DFT results

We ran DFT-r2SCAN on O5Y2Zr (space group #15) and found that its average volume per atom is 13.7 Å³/atom.
When O5PSb (space group #15) is calculated with DFT-r2SCAN, the temperature derivative of the energy gap near 300 K at constant lattice parameters, from r2SCAN lattice dynamics is -0.869 meV/K.
We ran r2SCANh on ilmenite-type ZnGeO3 (space group R-3) and found that its magnetization M is 0.00 μB per atom.
We ran the study of adsorption in HSE06 (starting from r2SCAN's structures) on the (011) surface of Li2Fe(SO4)2 (space group P21/c) and found that its energy of adsorption of CO from the Heyd–Scuseria–Ernzerhof (HSE06) functional is -0.03 eV.
We ran DFT-r2SCAN on Pt5Zn6 (space group #71) and found that its average volume per atom is 14.9 Å³/atom.
When GeIn2Te (space group #122) (start: HSE06) is calculated with GW (G0W0@HSE06), the calculated E_g is 0.46 eV.
When antiperovskite Sc3AlC (space group Pm-3m) is calculated with r2SCAN+rVV10, the crystallographic density D_x is 3.18 g/cm³, the formation energy ΔE_cp relative to the most competing phases is -144 meV atom⁻¹, the atomization energy per atom is 5.52 eV atom⁻¹ and the DOS(E_F) is 0.09 per eV per atom.
We ran DFT-HSE06 on Al3HNa4O13Si3 (space group #161) and found that its calculated E_g is 5.99 eV.
We ran r2SCAN+rVV10 on Sc2Te (space group #129) (remark: the magnetic order is undecided) and found that its maximum local moment m_max is 0.46 μB, its J_s is 0.00 T, its magnitude of the spin polarisation P at the Fermi energy is 0.00 % and its min(E_non-FM) − E_FM is -2 meV per magnetic atom.
We ran G0W0 with spin-orbit coupling on Cd2SnSe4 (space group I-4) and found that its calculated E_g is 1.80 eV.
When CoMo3Nb8O32 (space group #1) is calculated with DFT-HSE06, the calculated E_g is 1.97 eV.
When AlHf2Si2 (space group #71) is calculated with r2SCAN+rVV10, the average volume per atom is 16.5 Å³/atom.
We ran r2SCAN+rVV10 on the (1 0 0) face of NbSe3 (space group #11) and found that its surface energy per unit area is 0.33 J m⁻².
When Al6Fe (space group #63) is calculated with DFT-r2SCAN, the bulk modulus B is 119 GPa.
As measured, BeO (P63mc) has a formation enthalpy of -145.7 kcal/mol (bromellite). When wurtzite BeO (space group #186) is calculated with HSEsol, the formation energy from the elements is -2.95 eV atom⁻¹.
When MgNb3Ru4 (space group Im-3m) is calculated with DFT-r2SCAN, the average volume per atom is 15.4 Å³/atom.
When H4Pr2Te (space group #166) is calculated with DFT-r2SCAN, the average volume per atom is 16.0 Å³/atom.
When the (11-22) face of AlB2-type B2Cr is calculated with DFT-r2SCAN, the surface energy per unit area is 2.28 J m⁻².
We ran DFT-r2SCAN on Ti2WIn (space group P4/mmm) and found that its average volume per atom is 17.4 Å³/atom.
We ran DFT-r2SCAN on PuOsSi (space group Pnma) and found that its crystallographic density D_x is 14.34 g/cm³, its formation energy ΔE_cp relative to the most competing phases is -10 meV atom⁻¹, its atomization energy per atom is 5.94 eV atom⁻¹ and its DOS(E_F) is 0.57 per eV per atom.
When Cu4Te4Zr (space group #121) is calculated with DFT-r2SCAN, the bulk modulus B is 55 GPa.
When RhZr2 (space group #140) is calculated with r2SCAN, with faces that a learned potential relaxed and DFT didn't, the nanoparticle formation energy ΔE_f at a size of 5 nm, using slab models relaxed only with a machine-learned interatomic potential is -0.269 eV atom⁻¹.
When Bi2Hf6Pt (space group #189) is calculated with DFT-r2SCAN, the magnetization M is 0.00 μB per atom.
We ran DFT-r2SCAN on CdPb3Se4 (space group #166) and found that its bulk modulus B is 56 GPa.
We ran DFT-r2SCAN on CoO2 (space group P42/mnm) and found that its magnetization M is 0.33 μB per atom.
We ran r2SCAN+rVV10 on MgHg4S5 (space group I-4m2) and found that its average volume per atom is 24.9 Å³/atom.
We ran DFT-r2SCAN on the (0 0 1) face of Pt7Sb2Y (space group #139) and found that its surface energy per unit area is 0.96 J m⁻².
When Ga5Na2Pt3 (space group #72) is calculated with DFT-r2SCAN, the formation energy from the elements is -0.56 eV atom⁻¹.
We ran HSE06, as a correction to r2SCAN+rVV10 on the (0001) face of Bi2Sr2Te5 (space group #164) (against: Si) and found that its HSE06 ionisation potential (IP) is 5.40 eV and its HSE06 electron affinity is 4.40 eV.
When La2NiRh2 (space group Cmce) is calculated with DFT-r2SCAN, the formation energy from the elements is -0.61 eV atom⁻¹.
We ran r2SCAN+U, scaled to measurement on Ca3O8Ta2 (space group #88) and found that its photoluminescence (PL) emission energy of divalent manganese from r2SCAN with a Hubbard U correction is 2.39 eV.
We ran r2SCAN+rVV10 on BSc3Sn (space group #221) and found that its bulk modulus B is 90 GPa.